First-principles data

When an Er atom occupying a Zr lattice site in HfZrO4 in Cmmm, no. 65 is calculated with HSE06, the off-center displacement of Er (charge state +1) is 0.09 Å.